Computed values

[MS0] CrFeNi8 (P4/n), SL with (m, n) = (2, 2): total magnetic moment per atom = 1.1 μB per atom
[optB88-vdW+U] GdYIn2Al4 (P4/mmm), SL with (m, n) = (1, 1): total magnetic moment per atom = 0.9 μB per atom
[SOGGA] Mn2SSe2, isolated sheet, double layer, interlayer rotation 180°, Se at the S top site: total magnetic moment per atom = 1.6 μB per atom
[OFR2] Pd4CoNi (P4/nmm): total magnetic moment per atom = 0.7 μB per atom
[GGA-PBEsol] Fe3Co2Ir2Cu (P4/mmm), SL with (m, n) = (2, 2): total magnetic moment per atom = 1.5 μB per atom
[r²SCAN] Ce2Au2SiGe (P3m1), SL with (m, n) = (1, 1): total magnetic moment per atom = 0.3 μB per atom
[GGA-PBEsol] EuCaMgPAs (Cmc2_1): total magnetic moment per atom = 1.4 μB per atom
[LDA] MnFePt2Ni4 (P-4m2), SL with (m, n) = (1, 1): total magnetic moment per atom = 1.1 μB per atom